DFT results

CdS(10-10)–ZrSi2 interface / r²SCAN / interface energy E_int: 0.36 J/m²
InAlP2(001)–TiAl interface / r²SCAN / interface energy E_int: -0.13 J/m²
IrGe on 4H-SiC(000-1) / r²SCAN / interface energy E_int: 1.25 J/m²
Si(100)–Er3Si5 interface, with Li segregated at the interface / r²SCAN / interface energy E_int: 0.76 J/m²
diamond(100)–Ta2Si interface / r²SCAN / interface energy E_int: 4.01 J/m²
Cd2SeTe(001)–NbRh3 interface / r²SCAN / interface energy E_int: 0.56 J/m²
GaAs(100)–MgCu2 interface / r²SCAN / interface energy E_int: 0.45 J/m²
Si(100)–TiSi interface, with Te segregated at the interface / r²SCAN / interface energy E_int: 1.59 J/m²
GaP(110)–NiSi2 interface / r²SCAN / interface energy E_int: 1.03 J/m²
AlGaAs2(110)–Nb3Ga interface / r²SCAN / interface energy E_int: 0.75 J/m²
Ni2Si on AlGaAs2(001) / r²SCAN / interface energy E_int: 1.56 J/m²
O-terminated diamond(100)–Lu3Si5 interface / r²SCAN / interface energy E_int: -3.77 J/m²